formula & symmetry & system & theory & remark & ΔE$_{sub}$ [eV] \\
\hline
Ag$_{2}$GeSTe$_{2}$ & Cm & $\mathrm{Zn_{Ag}}$, site fraction 1/12 & r²SCAN & - & -0.69 \\
1T-HfS2 & P-3m1 & Ir substituting for Hf, 1 in 9 & PET-OMat-S (machine-learned potential) & doubtful: it includes the strain energy of another functional's geometry & 4.53 \\
Hf$_{3}$Te$_{2}$ & I4/mmm & $\mathrm{Bi_{Hf}}$ (13-fold site), site fraction 1/15 & r²SCAN+D3(BJ) & - & 1.51 \\
chalcopyrite CuAlSe2 & I-42d & Br substituting for Se, 1 in 16 & r²SCAN & - & 2.05 \\
Ti$_{5}$ZnAl$_{2}$ & C2/m & $\mathrm{Cd_{Al}}$, site fraction 1/8 & LDA & doubtful: it includes the strain energy of another functional's geometry & 1.01 \\
WMo$_{3}$S$_{2}$Se$_{6}$ & Pmm2 & $\mathrm{Fe_{Mo}}$ (site 2 of 3), site fraction 1/6 & LDA & doubtful: it includes the strain energy of another functional's geometry & 2.61 \\
δ-AuSn & P6$_{3}$/mmc & $\mathrm{Y_{Au}}$, site fraction 1/16 & BEEF-vdW & doubtful: it includes the strain energy of another functional's geometry & -0.29 \\
stannite Cu$_{2}$HgSnSe$_{4}$ & I$\bar{4}$2m & $\mathrm{Si_{Sn}}$, site fraction 1/5 & r²SCAN+rVV10 & - & -0.07 \\